Calculated properties

PBE+D4 run on rhombohedral Sb (R-3m), (0001) surface, 18.4 Å film finished: density of states within about 0.2 eV of the Fermi level = 0.110 states/eV per atom